DFT results

Sr2Pd2Ag (Immm) by r2SCAN => σ_abs/V for a small spherical nanoparticle in water at λ = 400–700 nm 24 μm²/μm³, σ_abs/V for a small spherical nanoparticle in water at λ = 700–1350 nm 9.0 μm²/μm³
CaRu2SiC (Cmcm) by r2SCAN => computed bandgap 0.00 eV